Simulation summary

Within SCAN, Li4CuBr5 (lithium copper bromide) in R3m, no. 160 (remark: doubtful: it includes the strain energy of another functional's geometry) is found to have a formation enthalpy of -1.5 eV/atom. Ga2S2Te in R-3m, no. 166 was studied in HSE06+D3(BJ) (remark: doubtful: it includes the strain energy of another functional's geometry), where its formation enthalpy equals -0.5 eV/atom. LaFBr2 in R3m, no. 160 was studied in SCAN+rVV10, where its formation enthalpy equals -3.2 eV/atom. Within PET-OMat-S (machine-learned potential), ordered Ta0.25Nb0.75N in C2/m, no. 12 is found to have a formation enthalpy of -1.1 eV/atom.